Relaxed structures from a DFT study of Li on Al's site next to Ti on Al's site in AlN (P63mc)

They can include metastable forms, forms that only their symmetry keeps from distorting, and reference structures, such as a clean host or a free molecule. Many lattices were held, and may come from another functional. Learned potentials proposed many of the starting structures, and made any amorphous part.

A supercell with the defect (78 Al, 1 Li, 80 N and 1 Ti atoms, net moment 1 μB), relaxed in HSE06:
160
Lattice="-12.4285 0 0 6.2142 -5.3817 9.9579 -1.5536 13.4542 0" pbc="T T T"
Al -6.217 1.792 0
Al -3.11 1.8 0.002
Al -7.759 4.488 0.006
Al -4.663 4.482 0.001
Al -1.56 4.489 0.001
Al -12.428 7.167 0
Al -9.316 7.163 0.005
Al -6.214 7.177 0.003
Al -3.114 7.163 0.002
Al -4.664 9.868 -0.001
Al -6.221 12.564 0.005
N -7.751 -0.894 1.906
N -4.656 -0.893 1.904
N -1.558 -0.896 1.89
N -9.309 1.805 1.907
N -6.21 1.794 1.903
N -3.108 1.795 1.902
N -0.012 1.807 1.905
N -10.876 4.482 1.903
N -7.759 4.489 1.914
N -4.659 4.483 1.902
N -1.56 4.489 1.902
N -9.316 7.164 1.913
N -6.212 7.175 1.908
N -3.11 7.17 1.901
N -0.003 7.172 1.901
N -10.87 9.848 1.904
N -7.765 9.866 1.901
N -4.659 9.868 1.899
N -1.557 9.858 1.889
N -10.874 -0.897 2.133
Al -7.764 0.898 2.488
Al -4.658 0.898 2.492
Al -1.554 0.901 2.488
Al -10.875 0.96 2.479
Al -9.318 3.594 2.484
Al -6.207 3.583 2.488
Al -3.107 3.588 2.492
Al -0.008 3.597 2.489
Al -10.879 6.274 2.485
Al -7.76 6.279 2.497
Al -4.659 6.275 2.491
Al -1.556 6.278 2.491
Al -9.315 8.963 2.482
Al -6.213 8.973 2.487
Al -3.113 8.961 2.486
Al 0.002 8.966 2.486
Al -10.82 11.63 2.477
Al -1.605 11.629 2.494
Al -7.758 11.662 2.488
Al -4.666 11.661 2.488
N -9.317 -1.795 4.386
N -6.209 -1.794 4.39
N -3.104 -1.792 4.386
N -0.007 -1.798 4.391
N -7.765 0.898 4.392
N -4.658 0.895 4.393
N -1.555 0.896 4.389
N 1.551 0.903 4.388
N -9.324 3.589 4.39
N -6.208 3.583 4.39
N -3.106 3.587 4.392
N -0.003 3.591 4.393
N -7.763 6.28 4.419
N -4.658 6.277 4.39
N -1.555 6.278 4.389
N 1.549 6.277 4.388
N -9.32 8.973 4.385
N -6.211 8.972 4.388
N -3.107 8.969 4.384
N -0.003 8.969 4.387
Al -7.764 4.467 4.949
Al -9.335 7.184 4.948
Al -7.762 -0.897 4.977
Al -4.657 -0.9 4.983
Al -1.559 -0.894 4.985
Al 1.554 -0.897 4.967
Al -9.318 1.791 4.975
Al -6.21 1.787 4.98
Al -3.107 1.793 4.983
Al -0.006 1.796 4.979
Al -4.657 4.484 4.984
Al -1.557 4.486 4.984
Al 1.55 4.484 4.978
Al -6.195 7.187 4.973
Al -3.106 7.176 4.982
Al -0.007 7.176 4.977
Al -7.764 9.868 4.979
Al -4.656 9.869 4.982
Al -1.556 9.859 4.984
Al 1.55 9.865 4.974
N -6.218 -3.588 6.872
N -3.095 -3.58 6.872
N 0 -3.587 6.879
N 3.099 -3.581 6.873
N -7.77 -0.9 6.875
N -4.657 -0.904 6.883
N -1.55 -0.895 6.88
N 1.55 -0.898 6.87
N -6.21 1.779 6.88
N -3.105 1.789 6.882
N -0.001 1.794 6.879
N 3.103 1.782 6.875
N -7.768 4.434 6.866
N -4.661 4.477 6.876
N -1.556 4.486 6.884
N 1.553 4.485 6.882
N -9.363 7.198 6.864
N -6.176 7.197 6.89
N -3.099 7.181 6.872
N -0.008 7.179 6.875
Al -6.214 -1.794 7.475
Al -3.1 -1.794 7.482
Al -0.001 -1.795 7.47
Al 3.102 -1.788 7.466
Al -7.768 0.89 7.469
Al -4.654 0.887 7.474
Al -1.553 0.896 7.475
Al 1.547 0.89 7.468
Al -6.186 3.559 7.478
Al -3.106 3.583 7.48
Al -0.007 3.586 7.473
Al 3.083 3.559 7.48
Ti -7.776 6.273 7.459
Al -4.621 6.268 7.525
Al -1.559 6.282 7.48
Al 1.518 6.274 7.482
Al -6.201 9.011 7.523
Al -3.108 8.97 7.477
Al -0.005 8.973 7.471
Al 3.099 9.007 7.476
N -7.887 6.208 9.296
N -1.547 -4.481 9.373
N 1.555 -4.48 9.37
N 4.653 -4.477 9.368
N -4.663 -4.362 9.363
N -6.231 -1.772 9.371
N -3.089 -1.773 9.378
N 0.003 -1.794 9.372
N 3.103 -1.79 9.367
N -4.659 0.892 9.374
N -1.545 0.895 9.374
N 1.548 0.891 9.368
N 4.655 0.899 9.368
N -6.213 3.576 9.369
N -3.096 3.56 9.377
N 0 3.587 9.371
N 3.093 3.565 9.37
N -4.561 6.215 9.364
N -1.535 6.282 9.374
N 1.534 6.282 9.371
Li -6.191 7.191 9.751
Al 4.656 4.46 9.948
Al 3.088 7.185 9.949
Al -6.2 -3.581 9.952
Al -3.118 -3.59 9.953
Al -4.661 -0.907 9.955
Al -4.65 4.492 9.951
Al -1.558 4.488 9.954
Al -3.117 7.166 9.953
